triclinic C₄H₁₂I₄N₂ (P1̄, #2), pressure: 6 GPa; r²SCAN (remark: without LO-TO splitting); highest phonon wavenumber at q = 0 (without LO–TO splitting): 3245 1/cm
rhombohedral MgLa₂TaO₆ (R3̄, #148); PET-OMat-S (machine-learned potential) (remark: without LO-TO splitting); highest phonon wavenumber at q = 0 (without LO–TO splitting): 691 1/cm
tetragonal InB₄N₅ (I4̄, #82); r²SCAN (remark: without LO-TO splitting); highest phonon wavenumber at q = 0 (without LO–TO splitting): 1016 1/cm
rhombohedral NaFeF₆ (R3̄, #148); GGA-PBEsol (remark: without LO-TO splitting); highest phonon wavenumber at q = 0 (without LO–TO splitting): 671 1/cm
ZrPdHg2 (P4/mmm); PET-OMat-S (machine-learned potential) (remark: without LO-TO splitting); highest phonon wavenumber at q = 0 (without LO–TO splitting): 151 1/cm
cubic Rh₇Zn (Fm3̄m, #225); GFN1-xTB (tight binding) (remark: without LO-TO splitting); highest phonon wavenumber at q = 0 (without LO–TO splitting): 219 1/cm
monoclinic Li₂Ga₂S₃Te (C2, #5); GGA-PBEsol (remark: doubtful; without LO-TO splitting); highest phonon wavenumber at q = 0 (without LO–TO splitting): 371 1/cm
monoclinic KAgGe₂H₆ (Pm, #6); PET-OMat-S (machine-learned potential) (remark: without LO-TO splitting); highest phonon wavenumber at q = 0 (without LO–TO splitting): 1858 1/cm